Simulation summary

bare Ru(0001) versus α-cristobalite SiO2(101) with 4.9 Si-H per nm², initial uptake of bis(cyclopentadienyl)ruthenium with no inhibitor, precursor at 10 Pa by transition-state theory on r2SCAN+rVV10 (no better than guessing on published processes) (remark: this method missed its lab check on sticking probabilities; first steps on ideal surfaces, not a film's selectivity; this approach missed its lab check on selectivity; uptake on Ru(0001) may be too high) -> log10 of the uptake rate on Ru(0001) over that on H-terminated cristobalite (150 °C) 28.4, log10 of the uptake rate on Ru(0001) over that on H-terminated cristobalite (250 °C) 22.9, log10 of the uptake rate on Ru(0001) over that on H-terminated cristobalite (350 °C) 19.3